First-principles data

- Rb4SeTe [R-3m]: PET-OMat-S+D3(BJ) (machine-learned potential) elastic constant C44 6.53 GPa, Poisson's ratio (Hill average) 0.317, longitudinal speed of sound in a polycrystal 2.576 km/s, transverse speed of sound in a polycrystal 1.335 km/s, elastic Debye temperature 123.8 K
- LaIr3Zn2 [P6/mmm]: SevenNet-0 (machine-learned potential) elastic constant C44 30.64 GPa, Poisson's ratio (Hill average) 0.389, longitudinal speed of sound in a polycrystal 3.894 km/s, transverse speed of sound in a polycrystal 1.660 km/s, elastic Debye temperature 212.9 K
- YIn2Al [P4/mmm]: hybrid DFT (HSE06) elastic constant C44 34.98 GPa, Poisson's ratio (Hill average) 0.258, longitudinal speed of sound in a polycrystal 4.242 km/s, transverse speed of sound in a polycrystal 2.422 km/s, elastic Debye temperature 282.8 K
- LaTiPd2Zn [I-4m2]: SevenNet-l3i5 (machine-learned potential) elastic constant C44 14.86 GPa, Poisson's ratio (Hill average) 0.416, longitudinal speed of sound in a polycrystal 3.973 km/s, transverse speed of sound in a polycrystal 1.507 km/s, elastic Debye temperature 186.9 K
- Zn5Se2Te3 [I-4m2]: Stillinger-Weber (force field) elastic constant C44 33.50 GPa, Poisson's ratio (Hill average) 0.318, longitudinal speed of sound in a polycrystal 4.447 km/s, transverse speed of sound in a polycrystal 2.296 km/s, elastic Debye temperature 257.8 K
- Ag2CaPbBr6 [R3]: PET-OMAD-S (machine-learned potential) elastic constant C44 8.06 GPa, Poisson's ratio (Hill average) 0.403, longitudinal speed of sound in a polycrystal 2.766 km/s, transverse speed of sound in a polycrystal 1.114 km/s, elastic Debye temperature 121.5 K
- Sc3Pt2Zn [P4/mmm]: hybrid DFT (HSE06) elastic constant C44 61.85 GPa, Poisson's ratio (Hill average) 0.288, longitudinal speed of sound in a polycrystal 4.561 km/s, transverse speed of sound in a polycrystal 2.489 km/s, elastic Debye temperature 314.9 K
- Ga2AlPAs2 [P3m1]: GFN1-xTB (tight binding) elastic constant C44 28.59 GPa, Poisson's ratio (Hill average) 0.275, Vickers hardness (empirical estimate) 4.740 GPa, longitudinal speed of sound in a polycrystal 4.901 km/s, transverse speed of sound in a polycrystal 2.730 km/s, elastic Debye temperature 319.1 K
- Ni5ZnSe [P4/mmm]: DFT (PBEsol) elastic constant C44 97.23 GPa, Poisson's ratio (Hill average) 0.331, longitudinal speed of sound in a polycrystal 5.598 km/s, transverse speed of sound in a polycrystal 2.812 km/s, elastic Debye temperature 411.9 K
- Cd4Zn3S5Te2 [R3m]: Stillinger-Weber (force field) elastic constant C44 27.25 GPa, Poisson's ratio (Hill average) 0.315, longitudinal speed of sound in a polycrystal 4.887 km/s, transverse speed of sound in a polycrystal 2.538 km/s, elastic Debye temperature 290.3 K
- Sr2CaCu [P4mm]: SevenNet-0 (machine-learned potential) elastic constant C44 6.91 GPa, Poisson's ratio (Hill average) 0.321, longitudinal speed of sound in a polycrystal 3.186 km/s, transverse speed of sound in a polycrystal 1.638 km/s, elastic Debye temperature 164.9 K
- ZnLa2 [P4/mmm]: MACE-MPA-0 (machine-learned potential) elastic constant C44 27.24 GPa, Poisson's ratio (Hill average) 0.256, longitudinal speed of sound in a polycrystal 3.178 km/s, transverse speed of sound in a polycrystal 1.820 km/s, elastic Debye temperature 194.1 K